DFT results

We ran WC on AgCo₄Cu₃ [P6̄m2] (remark: doubtful: it includes the strain energy of another functional's geometry) and found that its E_mix (ref. CoAg and CoCu, both P6̄m2) is 25.66 meV per atom.